Crystal & Space group & Case & Method & Remark & Result \\
\hline
Lu2Te3 & R-3 & point defect Cu_i^{0}, 30-site supercell, μ_Te at the Te-rich limit & r2SCAN meta-GGA & - & formation energy 1.32 eV \\
IrPt6Ag & P4/mmm & - & HSE06 hybrid DFT & - & volume 15.2 Å^3/atom \\
Pd2Si & P31m & point defect In_Si (site 2 of 2), site fraction 1/9 & HSE06 hybrid DFT & - & substitution energy 0.49 eV \\
RbLiAg2Br4 & I222 & point defect Cd_Ag, site fraction 1/8 & BLYP & doubtful: the moment doesn't fit the electron count, so bands are partly filled on this k-mesh & computed max. energy gap near E_F 0.914 eV; computed E_LUMO − E_HOMO 0.000 eV \\
In3Ga3As2Sb4 & Cm & point defect V_As^{0} (next to 3 Ga and 1 In), 36 atoms per supercell, pure elements as reference & r2SCAN+D4 & doubtful: it includes the strain energy of another functional's geometry & formation energy 2.81 eV \\
Zr5Sb3 & P63/mcm & point defect V_Zr^{0} (8-fold site), 32-site supercell, μ_Zr at the Zr-rich limit & DFT (PBEsol) & - & formation energy 1.25 eV \\
SrAgBi & F-43m & (110) facet, 12.5 Å thick layer & TM & - & IP 3.57 eV \\
RbMgRhCl6 & P312 & (11-20) facet, 12.5 Å thick layer & HISS & - & IP 8.45 eV \\
Sr3Zn8Ga3 & P-1 & neutral Zn vacancy (9-fold site), 28-atom cell, from the pure elements & PET-MAD-S 1.6 (machine-learned potential) & doubtful: a label or description may not fit the structure that was computed & formation energy 0.68 eV \\
Hf4CoP & P4/mcc & (101) facet, 6.1 Å thick layer & r2SCAN meta-GGA & - & γ_surf 1.98 J/m² \\
ZrTi5 & P-62m & (10-10) facet, 8.9 Å thick layer & r2SCAN meta-GGA & - & γ_surf 2.11 J/m² \\
HfAg5 & P4/mmm & - & DFT (PBEsol) & - & C33 152.2 GPa; C44 64.87 GPa; ν_VRH 0.361; longitudinal sound speed in the polycrystalline material 3.818 km/s; speed of sound (shear waves, polycrystal) 1.778 km/s; θ_D from the mean sound velocity 230.4 K \\